CoPSe (space group P2₁3), (001) surface, t_film = 11.0 Å | r²SCAN | conduction band minimum below the vacuum level: 4.9 eV